amorphous form of InGaZnO4, O atom (bonded to 1 In, 1 Ga and 2 Zn; to 1 In and 2 Zn without the defect; 3.94 Å from the defect) at interstitial H (charge -1; as a hydroxyl; nearest metals Ga at 2.5 Å, Ga at 2.5 Å, Ga at 2.8 Å, Ga at 2.9 Å and In at 3.0 Å); HSE06 on r2SCAN geometries (remark: such values missed their lab check; a learned potential made the glass; metals trap two of the electrons, and in HSE06 such forms are almost never as stable as charge +1; includes a lasting rearrangement of the glass); ¹⁷O QCC (C_Q): -3.86 MHz